HSE06 predicts that the (11-20) facet of ScAuIn in No. 187 (film 11.6 angstroms in thickness) has a calculated E_gap of 0.00 eV.
PBEsol gives the (010) surface of CaWO4 in P2/c (11.5 Å film) a calculated E_gap of 3.71 eV.
PBEsol gives the (010) facet of Ti2Se3 in No. 11 (film 3.5 angstroms in thickness) a calculated E_gap of 0.00 eV.
revTPSS gives MgPo in No. 216 a calculated E_gap of 1.34 eV.
HSE06 gives the (100) surface of Pb2OF2 in P42/nmc (8.2 Å film) a calculated E_gap of 4.57 eV.
HSE12s gives Ag3Zn2F8 in C2/m a calculated E_gap of 0.00 eV.
GAM predicts that an ultrathin sheet of Hf3Pt2Se10 in No. 12 (1-layer) has a calculated E_gap of 0.76 eV.
r²SCAN predicts that the (110) facet of NiAg8 in No. 139 (film 18.0 angstroms in thickness) has a calculated E_gap of 0.00 eV.